First-principles data

compound; space group; case; theory; net spin magnetic moment per cell [Bohr magnetons]; maximum local spin moment [Bohr magnetons]
CdZnSn₂O₆; No. 146; Cu on the Cd site, 1 in every 4 substituted; LDA+U; 1; 0.581
Tl₂O; -; N on the O site in a sheet, N doping level: 25%; r²SCAN; 1; 0.646
Si3CO8; C2; neutral H interstitial, 24-atom cell; PBEsol; 1; 0.248
wolframite-type ZnWO₄; -; Nb on the W site, 1 in every 4 substituted; optB88-vdW; 0.962; 0.097